Simulation summary

Within r²SCAN, tetragonal F₆Li₂Sn (space group P4₂/mnm, tetragonal) is found to have a band gap pressure coefficient of 33.8 meV/GPa, a calculated band-gap deformation potential dE_g/d ln V of -1.86 eV, a calculated rate of change of the minimum vertical gap with the natural logarithm of volume of -1.86 eV and an incompressibility K of 55.1 GPa. Within r2SCAN+rVV10, orthorhombic AsBaBiCdSr (space group Cmc2₁, orthorhombic) is found to have a band gap pressure coefficient of 53.7 meV/GPa, a calculated band-gap deformation potential dE_g/d ln V of -1.95 eV, a calculated rate of change of the minimum vertical gap with the natural logarithm of volume of -1.95 eV and an incompressibility K of 36.3 GPa.